Computed values

Compound, Space group, System, Theory, Remark, Substitution energy [eV]
tetragonal Mo2TaTi, P4/mmm, "zirconium incorporated on the tantalum sublattice (Zr_{Ta}), substitution level 1/8", mBEEF, doubtful: it includes the strain energy of another functional's geometry, 0.76
1T-palladium diselenide, -, "platinum incorporated on the palladium sublattice (Pt_{Pd}), substitution level 1/9", GGA-PBEsol, doubtful: it includes the strain energy of another functional's geometry, -0.24